[HSE06] monoclinic ZrO2 (space group P21/c), N on O's site next to N on O's site, charge -1, spin 1/2, on the O site with 4 Zr at a mean 2.21 Å and the O site with 4 Zr at a mean 2.21 Å, about Ci symmetry, nucleus: Zr with 6 O at 2.05 to 2.30 Å and 1 N at 2.18 Å, 2.18 Å from the atom with the most spin, mean of 2 alike (remark: this charge is never the stable one): e²qQ/h (⁹¹Zr) = -22.3 MHz, electric field gradient asymmetry parameter = 0.61, spin density integrated over the atom's Voronoi cell = 0.008 electrons, local s-channel spin population (PAW-sphere projection) = 0.002 electrons, p-projected spin magnetization within the atom's PAW sphere = 0.001 electrons, d-projected spin magnetization within the atom's PAW sphere = 0.003 electrons